Simulation summary

Q: What does r2SCAN+rVV10 give for the reaction Si-O + NH3 → Si-NH2 + H-O of one molecule with one Si-O bond in amorphous SiO2 (low density) (at one typical 1.63 Å bond of the attacked SiO4 unit, leaving O shared by 2 Si with a bond angle of 127°, molecule adjacent prior to reaction) (remark: the glass is a bond-switching model; other bonds change too)?
A: The Bader charge of the attacked Si is 3.26 e, the Bader charge of the leaving O is -1.63 e, the Bader charge of the molecule's N is -1.29 e and the Bader charge of the transferred H is 0.45 e.

Task: estimate the r2SCAN+rVV10 result for the reaction Si-O + CH3OH → Si-OCH3 + H-O of one molecule with one Si-O bond in organosilicate glass (SiCOH) with one methyl group to each Si (modelled as Si22C22O33H66) (at one 1.63 Å bond picked for a low transition state, with the attacked Si bonded to 3 O and 1 C, and the leaving O to 2 Si at an angle of 132° to the bond, in the product) (remark: the glass is a bond-switching model).
Answer: Bader charge of the attacked Si 3.14 e, Bader charge of the leaving O -1.48 e, Bader charge of the molecule's O -1.40 e and Bader charge of the transferred H 0.66 e

Q: What does r2SCAN+rVV10 give for the reaction Si-CH3 + H2S → Si-SH + CH4 of one molecule with one Si-CH3 bond in hydrogenated a-SiC containing 42 atom % H (Si40C44H60 supercell) (at one 1.89 Å bond picked for a low product, with the attacked Si bonded to 4 C, and the leaving C to 3 H and 1 Si at angles of 104°, 109° and 122° to the bond, before the molecule comes) (remark: the glass is a bond-switching model)?
A: The Bader charge of the attacked Si is 2.79 e and the Bader charge of the leaving C is -0.72 e.

Task: estimate the r2SCAN+rVV10 result for the reaction Si-O + HBr → Si-Br + H-O of one molecule with one Si-O bond in borophosphosilicate glass (BPSG) with 3 B and 2 P atoms per 14 Si atoms (Si28B6P4O75 cell) (product structure from scission of a representative 1.62 Å bond in a 142° Si–O–Si bridge, target Si originally bound to 4 O, departing O to 2 Si) (remark: the glass is a bond-switching model; the attacked bond doesn't fully break).
Answer: Bader charge of the attacked Si 3.16 e, Bader charge of the leaving O -1.55 e, Bader charge of the molecule's Br -0.68 e and Bader charge of the transferred H 0.72 e